Simulation summary

Within mBJ, HgZn3S4 [#8] is found to have a hole effective mass (harmonic mean over directions) of 0.687 m_e.
Within DFT-PBE, SnZr2SiO8 [P-42m] (at 7.5 GPa) is found to have an atomic volume of 10.6 Å³ per atom.